DFT results

La₂AlSi (space group Pmc2₁) by HISS → DOS within ~0.4 eV of EF 0.684 states/eV per atom
Hf2Zr2TiSe10 (space group P3m1), neutral Ti-on-Hf antisite (site 1 of 2), 45-atom cell by r²SCAN+D3(BJ) → mean outward relaxation of the nearest neighbours around the defect -0.075 Å, maximum change in position of a host atom 0.078 Å
C3NH5Br (space group P-1) by DFT-LDA (remark: doubtful: it relaxed to a cell whose proportions differ from the given one's by over 8%) → harmonic mean of the directional hole effective masses 1.657 mₑ
MgCd₂Zn₃S₆(101̄0) (space group P31m), 11.7 Å film by DFT (PBEsol) → surface energy γ 0.38 J/m2
trigonal potassium hexahydridosilicate(112̄0), 5.3 Å film by DFT (PBEsol) → EA 2.11 eV
CdZn2Te3 (space group C2221), neutral Te vacancy (next to 2 Cd and 2 Zn), 24-atom cell, from the pure elements by hybrid DFT (HSE06) (remark: doubtful: it includes the strain energy of another functional's geometry) → ΔEf 2.75 eV
ZrVAg₂Ga₄ (space group P4mm) by DFT (r2SCAN) → total magnetic moment per atom 0.26 Bohr magnetons per atom
Sc₆Au₅Ga (space group C2/m), neutral missing Au atom (v_Au) (12-fold site), 36-atom cell by DFT (r2SCAN) → mean outward relaxation of the nearest neighbours around the defect -0.028 Å, maximum change in position of a host atom 0.203 Å